hybrid DFT (HSE06) predicts that tetragonal Pu2Ni2Sn (P4/mbm) (remark: not the ground state) has a total magnetic moment per atom of 2.04 μ_B/atom. hybrid DFT (HSE06) gives tetragonal BaLaCo2O5 (P4/mmm) a total magnetic moment per atom of 0.77 μ_B/atom. hybrid DFT (HSE06) gives the (110) surface plane of orthorhombic RuCo4Ni (Amm2) (6.4 Å film) a total magnetic moment per atom of 1.79 μ_B/atom. PBEsol+SOC predicts that the (101) surface plane of tetragonal Pd5Ni (P4/mmm) (5.3 Å film) has a total magnetic moment per atom of 0.43 μ_B/atom. Experiment gives Co0.5Ni0.5 (alloy, Fm-3m) a saturation moment per atom of 1.14 μB. DFT (r2SCAN) predicts that NiCo (P2/m) has a total magnetic moment per atom of 1.28 μ_B/atom. hybrid DFT (HSE06) predicts that the (100) surface of Fe2ZnAl (I-4m2) (7.2 Å film) has a total magnetic moment per atom of 1.42 μ_B/atom. HISS gives a slab cut parallel to the (001) plane of Ni2PtF8 (about 8 Å thick (on the ordered crystal's own axes)) (remark: not the ground state) a total magnetic moment per atom of 0.36 μ_B/atom. vdW-DF-cx gives a slab cut parallel to the (110) plane of NiCu4 (about 8 Å thick ({210} on the underlying cubic axes), with Ir for the outermost Cu) a total magnetic moment per atom of 0.22 μ_B/atom. HLE17 predicts that the (11-20) surface plane of rhombohedral CsNdS2 (R-3m) (4.2 Å film) has a total magnetic moment per atom of 0.75 μ_B/atom. DFT (r2SCAN) gives the (100) surface of Pt4NiGa (Cmmm) (7.8 Å film) a total magnetic moment per atom of 0.22 μ_B/atom. LAK predicts that Mn2VGeN (I4/mcm) (remark: doubtful) has a total magnetic moment per atom of 1.09 μ_B/atom. DFT (r2SCAN) predicts that the (110) surface plane of tetragonal RhNi4 (I4/mmm) (5.4 Å film) has a total magnetic moment per atom of 0.82 μ_B/atom. hybrid DFT (HSE06) predicts that the (010) surface of Y4Co4Ga (C2/m) (6.0 Å film) has a total magnetic moment per atom of 0.49 μ_B/atom. HSEsol predicts that the (010) surface plane of monoclinic Y2CrMnO6 (P2_1/c) (8.5 Å film) (remark: not the ground state) has a total magnetic moment per atom of 0.70 μ_B/atom. LDA+SOC gives monoclinic HfVO4 (P2/c) a total magnetic moment per atom of 0.17 μ_B/atom. DFT (r2SCAN) predicts that the (001) surface plane of tetragonal Ni8Sb (I4/mmm) (3.6 Å film) has a total magnetic moment per atom of 0.54 μ_B/atom. r²SCAN+rVV10 predicts that Mn2ZrWO8 (Cmmm) (remark: not the ground state) has a total magnetic moment per atom of 0.67 μ_B/atom. DFT (r2SCAN) predicts that a (11-20) film of RhCo3Pt (about 8 Å thick, with Cu for the outermost Rh) has a total magnetic moment per atom of 1.34 μ_B/atom. DFT (r2SCAN) gives rhombohedral BaFeNiP2O8 (R3) a total magnetic moment per atom of 0.46 μ_B/atom. DFT-PBEsol gives orthorhombic KScRu2O6 (Imm2) a total magnetic moment per atom of 0.00 μ_B/atom. DFT (r2SCAN) predicts that monoclinic Mn4Co4Si3Ge (Pm) has a total magnetic moment per atom of 1.33 μ_B/atom. HSE12s gives the (100) surface of Cs2MoOCl5 (I4mm) (14.3 Å film) a total magnetic moment per atom of 0.11 μ_B/atom. hybrid DFT (HSE06) predicts that the (010) surface of MnFe3Co (Imm2) (5.2 Å film) (remark: doubtful: the result may owe much to the strain of another method's geometry) has a total magnetic moment per atom of 2.91 μ_B/atom. hybrid DFT (HSE06) gives the (100) surface plane of tetragonal EuHBr (P4/nmm) (4.1 Å film) a total magnetic moment per atom of 2.33 μ_B/atom. rVV10 gives a sheet of Ta2CrSe6 (C2/m) (2 layers) a total magnetic moment per atom of 0.27 μ_B/atom. DFT (r2SCAN) predicts that Fe2Sb3 (R-3c) has a total magnetic moment per atom of 0.54 μ_B/atom. DFT-PBEsol predicts that a slab cut parallel to the (100) plane of MnAl (about 8 Å thick (on the ordered crystal's own axes), with Sn for the outermost Al) has a total magnetic moment per atom of 1.22 μ_B/atom. DFT-PBEsol gives DyAgSn (P63mc) (remark: doubtful: the run may have ended in a false, metastable or unconverged electronic or spin state) a total magnetic moment per atom of 1.60 μ_B/atom. DFT (r2SCAN) gives monoclinic MnNi4Si4Ge2 (C2) a total magnetic moment per atom of 0.38 μ_B/atom. DFT-PBEsol predicts that monoclinic Ni4Au2Cu3 (C2/m) has a total magnetic moment per atom of 0.09 μ_B/atom. DFT (r2SCAN) gives a two-dimensional crystal of tetragonal VTe4 (P4/nbm) (2 layers) a total magnetic moment per atom of 0.25 μ_B/atom. AM05 gives a slab cut parallel to the (001) plane of YFe4Sn6 (about 9 Å thick (on the ordered crystal's own axes)) a total magnetic moment per atom of 0.58 μ_B/atom.